Computed values

PBE gives SiC3O8 (space group P3m1) an energy of formation of -1.1 eV/atom.

LAK gives TiFe3 (space group P4/mmm) (remark: doubtful: it includes the strain energy of another functional's geometry) an energy of formation of 0.0 eV/atom.

PBE gives CoSb3Sc5 (space group P6_3/mcm, #193) an energy of formation of -0.7 eV/atom.

PBEsol predicts that AlGa2InO6 (space group Cm, #8) has an energy of formation of -2.1 eV/atom.

LDA gives 2Ha-Se2Ta (remark: doubtful: it includes the strain energy of another functional's geometry) an energy of formation of -0.8 eV/atom.

PET-OMAD-S (machine-learned potential) predicts that a freestanding sheet of ordered MoS0.5Se1.5 has an energy of formation of -0.8 eV/atom.

LDA predicts that AuPdSn2 (space group P-31m, #162) (remark: doubtful: it includes the strain energy of another functional's geometry) has an energy of formation of -0.4 eV/atom.

PBE predicts that AlIn2GaO6 (space group R3) (remark: doubtful: it includes the strain energy of another functional's geometry) has an energy of formation of -1.9 eV/atom.

MS2 predicts that CN2Nb2V (space group I4mm, #107) (remark: doubtful: it includes the strain energy of another functional's geometry) has an energy of formation of -0.9 eV/atom.

PBE predicts that As3HfSeZr (space group P4mm, #99) (remark: doubtful: it includes the strain energy of another functional's geometry) has an energy of formation of -0.9 eV/atom.

PBEsol predicts that La2NiO4 (space group Fmmm, #69) has an energy of formation of -2.7 eV/atom.

PBEsol gives A15 V3Ga (space group Pm-3n) an energy of formation of -0.2 eV/atom.